Crystal	Space group	Case	Functional	Remark	Surface energy [J/m²]
PtSbY(110) surface	No. 216	6.9 Å film	r²SCAN+rVV10	-	1.4
As2Fe2LiZn(110) surface	No. 51	5.8 Å film	MACE-MPA-0 (machine-learned potential)	-	1.0
tetragonal As2BaNi2(100) surface	-	8.3 Å film	PBE	-	0.6
Ge2O6Ti(001) surface	No. 5	11.6 Å film	RPBE	doubtful: it includes the strain energy of another functional's geometry	0.8
AgCo(11-20) surface	No. 166	9.3 Å film	EAM (force field)	-	1.3
Ni2Cu	I4/mmm	(100) surface, 3.7 Å film	EAM (force field)	-	3.1
theta-NTa(11-20) surface	-	4.4 Å film	PBE	-	3.1
Cu5Ni(010) surface	No. 12	7.5 Å film	SevenNet-0 (machine-learned potential)	-	1.6